Simulation summary

crystal; symmetry; case; functional; remark; result
Co3IrSi2; Pmc2_1, no. 26; neutral Si(Ir), supercell size: 24 atoms; r2SCAN; -; "avg. 1NN radial relaxation around the defect (+ outward, − inward) -0.030 angstrom; max. displacement of host atoms 0.196 angstrom"
Sn3Pd12Mo; P4/mmm, no. 123; -; PBEsol; -; "electronic DOS in a window of about ±0.4 eV centered on the Fermi energy 0.515 states/eV per atom; spin polarization near the Fermi level 11.95 %; maximum local spin moment 0.628 μB"
WNb2Si3C6; P3m1, no. 156; As(C) (site 1 of 6), 1 out of 24; vdW-DF2; -; substitutional energy 2.55 eV
MgZn2-type Mg2Ba; -; neutral Vac(Mg) (6-fold site), 36-atom simulation cell, Ba-rich chemical potentials; SCAN; doubtful: it includes the strain energy of another functional's geometry; defect formation enthalpy ΔH_f 0.90 eV
SnTiHfS6; Cm, no. 8; nanosheet, 2 ML; rVV10; -; cleavage energy 0.40 J/m^2
NbNi7; P-6m2; Cu substituting for Ni (site 3 of 3), 1 in 21; r2SCAN; -; substitutional energy 0.19 eV
Sc2Ir3Ga; P-3m1; (10-10) surface, 7.6 Å film; HSE06; -; electronic DOS in a window of about ±0.2 eV centered on the Fermi energy 0.412 states/eV per atom
BiAuO2; P2_1/m, no. 11; (001) face, film 11.8 angstroms in thickness; r2SCAN+D3(BJ); -; electron affinity χ 3.17 eV
AlNi2Ti2; P4/mbm, no. 127; (100) face, film 10.1 angstroms in thickness; HSE06; -; vacuum work function 3.84 eV
Ba2Sr2SeTe3; Cmmm; -; LDA; doubtful: it includes the strain energy of another functional's geometry; mixing energy relative to Ba4SeTe3 and Sr4SeTe3 in the Cmmm structure 16.20 meV per atom
Ag3KClF5; Pm, no. 6; -; r2SCAN; -; volume per atom 17.8 A^3/atom
Zr3Pd5; P4/mmm; neutral Pd vacancy (site 1 of 3), 32-atom cell; PBEsol; -; electronic DOS in a window of about ±0.4 eV centered on the Fermi energy 0.613 states/eV per atom